SnPdSe2 (space group R-3m) by BLYP → DOS near EF (about ±0.2 eV) 0.734 states/eV per atom, average Fermi velocity 5.820 10⁵ m/s
Zr5Si (space group R32) by OFR2 → DOS near EF (about ±0.2 eV) 0.925 states/eV per atom